formula & symmetry & functional & result \\
\hline
FrAm2Cl8 & C2/m & HSE06 hybrid DFT & calculated bandgap energy 0.00 eV \\
Tl6TaCl12 & R-3 & r2SCAN+rVV10 & magnetization M 0.04 Bohr magnetons per atom \\